DFT results

[DD-PBE0] amorphous gallium zinc oxide (1:5 Ga:Zn) with one O replaced by F, O site, d(O–Zn) = 1.82, 2.05, 2.12, 2.18 Å in the pristine structure (remark: a learned potential made the glass; not checked against measurements; one site in one model): transition level below conduction band (+1/-1) = 0.26 eV
[HSE06] amorphous indium zinc oxide (1:1 In:Zn) with one O replaced by N, O site, original bond lengths 1.97 Å (Zn) and 2.17, 2.17, 2.22 Å (In) (remark: a learned potential made the glass; not checked against measurements, and a related check on crystals missed; the RPA puts such levels lower in energy; one site in one model): transition level below conduction band (+1/-1) = 0.51 eV
[HSE06] O-vacancy defect in amorphous InGaZnO4, average of 5 O sites with 2 In, 1 Ga and 1 Zn as nearest neighbors (remark: a learned potential made the glass; not checked against measurements; the RPA puts such levels lower in energy; some of its traps are shallow in r2SCAN, and may ionise in a larger cell): transition level below conduction band (+2/0) = -0.04 eV, transition level below conduction band (+2/0, after any downhill hop at each charge) = -0.25 eV, transition level below conduction band (+2/0, with both charges kept at one site) = 0.20 eV
[HSE06 (relaxed in HSE06)] amorphous indium gallium oxide (3:1 In:Ga) with one O replaced by N, O site, first coordination shell in the undefected structure: 2 Ga (1.81, 1.99 Å) + 1 In (2.10 Å) (remark: a learned potential made the glass; not checked against measurements, and a related check on crystals missed; the RPA puts such levels lower in energy; one site in one model; includes a lasting rearrangement of the glass): transition level below conduction band (+1/-1) = 0.38 eV
[HSE06] O-site N dopant in amorphous InGaZnO (In/Ga/Zn = 10/1/1), where the host O had one 1.84 Å bond to Ga and two bonds to In of 2.04 and 2.14 Å (remark: a learned potential made the glass; not checked against measurements, and a related check on crystals missed; a single hole may be bound too weakly; one site in one model): transition level below conduction band (+1/0) = 0.52 eV, transition level below conduction band (0/-1) = 0.68 eV, transition level above valence band (+1/0) = 1.49 eV, transition level above valence band (0/-1) = 1.33 eV
[HSE06] defect of charge +2 consisting of holes self-trapped as a peroxide in an amorphous oxide of indium, gallium and zinc in the atomic ratio 3:1:2, on atoms within a few Å of an O site at the top of the valence band, originally bonded to Zn at 1.95 Å, Zn at 2.00 Å, In at 2.08 Å, Zn at 2.39 Å (remark: a learned potential made the glass; not checked against measurements, and a related check on crystals missed; one site in one model): transition level below conduction band (+2/0) = 0.98 eV, transition level above valence band (+2/0) = 1.10 eV
[HSE06 (relaxed in HSE06)] V_O in a-In-Ga-Zn-O (In:Ga:Zn = 2:1:3), 162-atom supercell, sample 2 (remark: a learned potential made the glass; not checked against measurements; the RPA puts such levels lower in energy): transition level below conduction band (+2/0, between each charge's most stable site) = -0.35 eV
[DD-PBE0] O-site N dopant in amorphous InGaZnO (In/Ga/Zn = 4/2/3), site: O, original bond lengths: O–Ga 1.89 and 1.92 Å, O–In 2.29 and 2.30 Å (remark: a learned potential made the glass; not checked against measurements, and a related check on crystals missed; a single hole may be bound too weakly; one site in one model): transition level below conduction band (+1/0) = 0.91 eV, transition level below conduction band (0/-1) = 1.28 eV, transition level above valence band (+1/0) = 2.19 eV, transition level above valence band (0/-1) = 1.82 eV
[HISS] amorphous indium zinc oxide (2:1 In:Zn) with one O replaced by N, O site, first coordination shell in the undefected structure: 3 In at 2.04, 2.05, 2.11 Å (remark: a learned potential made the glass; not checked against measurements, and a related check on crystals missed; a single hole may be bound too weakly; one site in one model): transition level below conduction band (0/-1) = 0.78 eV, transition level above valence band (0/-1) = 1.99 eV
[DD-PBE0] O-site Cl dopant in amorphous InGaZnO (In/Ga/Zn = 1/3/2), nearest neighbors of the original O atom: Ga (1.84 Å), Zn (1.98 Å), Ga (2.01 Å), Zn (2.16 Å) (remark: a learned potential made the glass; not checked against measurements; one site in one model; the ion has left its site, so it's more like an interstitial near a neutral vacancy; a lower form of another sort isn't counted): transition level below conduction band (+1/-1) = 0.19 eV
[DD-PBE0] interstitial oxygen in amorphous indium gallium zinc oxide (In:Ga:Zn = 1:4:1), site optimized at q = 0 to a peroxide unit, with Ga neighbors 1.95 and 2.09 Å from one O and 1.92 and 1.96 Å from the other (remark: a learned potential made the glass; not checked against measurements, and a related check on crystals missed; a single hole may be bound too weakly; one site in one model): transition level below conduction band (0/-1) = 1.86 eV, transition level below conduction band (-1/-2) = 2.14 eV, transition level above valence band (0/-1) = 2.05 eV, transition level above valence band (-1/-2) = 1.77 eV
[HSE06] interstitial oxygen in amorphous indium gallium zinc oxide (In:Ga:Zn = 1:1:2), local structure when q = 0: peroxide unit, O–Zn/O–In = 2.01/2.17 Å for one O and 1.97/2.29 Å for the other (remark: a learned potential made the glass; not checked against measurements, and a related check on crystals missed; a single hole may be bound too weakly; one site in one model; includes a lasting rearrangement of the glass): transition level below conduction band (0/-1) = 0.60 eV, transition level below conduction band (-1/-2) = 1.24 eV, transition level above valence band (0/-1) = 1.91 eV, transition level above valence band (-1/-2) = 1.27 eV
[HISS] N on O's site in amorphous In-Ga oxide (In:Ga = 1:2), at an O site originally bonded to Ga at 1.83 Å, In at 2.06 Å, In at 2.15 Å (remark: a learned potential made the glass; not checked against measurements, and a related check on crystals missed; one site in one model): transition level below conduction band (+1/-1) = 1.38 eV, transition level above valence band (+1/-1) = 2.49 eV
[HSE06] O interstitial in an amorphous In-Ga mixed oxide (In:Ga = 2:1 by moles of metal), site of a peroxide dumbbell at defect charge 0, one O lying 1.98 Å from Ga and 2.26 Å from In, its partner 2.22 and 2.24 Å from two In atoms (remark: a learned potential made the glass; not checked against measurements, and a related check on crystals missed; a single hole may be bound too weakly; one site in one model): transition level below conduction band (0/-1) = 0.32 eV, transition level below conduction band (-1/-2) = 1.16 eV, transition level above valence band (0/-1) = 2.07 eV, transition level above valence band (-1/-2) = 1.23 eV
[DD-PBE0] vacant O site in amorphous In–Zn oxide (In:Zn = 5:1), 174-atom supercell, sample 2 (remark: a learned potential made the glass; not checked against measurements): transition level below conduction band (+2/0, between each charge's most stable site) = -0.13 eV
[HISS] amorphous indium gallium oxide (1:1 In:Ga) with one O replaced by N, O site, first coordination shell in the undefected structure: 2 Ga (1.88, 1.93 Å) + 1 In (2.17 Å) (remark: a learned potential made the glass; not checked against measurements, and a related check on crystals missed; one site in one model): transition level below conduction band (+1/-1) = 0.97 eV, transition level above valence band (+1/-1) = 2.82 eV
[r2SCAN] O-site F dopant in amorphous InGaZnO (In/Ga/Zn = 3/2/1), site: O, original bond lengths: O–Ga 1.88 and 1.89 Å, O–In 2.25 and 2.29 Å (remark: a learned potential made the glass; not checked against measurements; one site in one model; includes a lasting rearrangement of the glass): transition level below conduction band (+1/-1) = -0.81 eV
[HISS] interstitial H in amorphous In-Ga-Zn oxide (In:Ga:Zn = 3:1:1), 168-atom sample no. 7 (remark: a learned potential made the glass; not checked against measurements): transition level below conduction band (+1/-1, between each charge's most stable site, counting only the hydride at -1) = -0.79 eV, transition level below conduction band (+1/-1, between each charge's most stable site) = -0.52 eV
[HSE06 (relaxed in HSE06)] O-site F dopant in amorphous InGaZnO (In/Ga/Zn = 5/1/6), O site, first coordination shell in the undefected structure: 3 In at 2.14, 2.20, 2.21 Å (remark: a learned potential made the glass; not checked against measurements; one site in one model; includes a lasting rearrangement of the glass): transition level below conduction band (+1/-1) = -0.75 eV
[HISS] an interstitial O2 molecule in amorphous Ga-Zn oxide (Ga:Zn = 1:2), at a site beside a void where it rests at charge 0 as a triplet O2 molecule, with O bonded to no metal, and O bonded to no metal (remark: a learned potential made the glass; not checked against measurements, and a related check on crystals missed; one site in one model): transition level below conduction band (0/-2) = 1.06 eV
[r2SCAN] Cl on O's site in amorphous Ga-Zn oxide (Ga:Zn = 2:1), at an O site originally bonded to Ga at 1.82 Å, Ga at 1.84 Å, Zn at 1.95 Å (remark: a learned potential made the glass; not checked against measurements; one site in one model; includes a lasting rearrangement of the glass): transition level below conduction band (+1/-1) = -0.58 eV
[HSE06] V_O in a-In-Ga-Zn-O (In:Ga:Zn = 2:1:2), 161-atom supercell, sample 6 (remark: a learned potential made the glass; not checked against measurements; the RPA puts such levels lower in energy): transition level below conduction band (+2/0, between each charge's most stable site) = -0.40 eV
[r2SCAN] F on O's site in amorphous In-Ga-Zn oxide (In:Ga:Zn = 2:2:1), at an O site originally bonded to Ga at 1.79 Å, In at 2.10 Å, In at 2.12 Å (remark: a learned potential made the glass; not checked against measurements; one site in one model; in a larger cell the conduction band may take its electrons): transition level below conduction band (+1/-1) = -0.85 eV
[HSE06] interstitial oxygen in amorphous indium gallium zinc oxide (In:Ga:Zn = 1:1:4), site relaxing to a peroxide at q = 0, d(O–Zn) = 2.00 Å and d(O–In) = 2.23 Å on the first O, d(O–Zn) = 1.97, 1.98 Å on the second (remark: a learned potential made the glass; not checked against measurements, and a related check on crystals missed; a single hole may be bound too weakly; one site in one model; includes a lasting rearrangement of the glass; a lower form of another sort isn't counted): transition level below conduction band (0/-1) = 0.69 eV, transition level below conduction band (-1/-2) = 1.32 eV, transition level above valence band (0/-1) = 1.71 eV, transition level above valence band (-1/-2) = 1.07 eV